We ran r2SCAN on orthorhombic VMoB2 (Amm2) and found that its σ_abs/V for a small spherical nanoparticle in water at λ = 400–700 nm is 14 μm²/μm³ and its σ_abs/V for a small spherical nanoparticle in water at λ = 700–1350 nm is 5.0 μm²/μm³.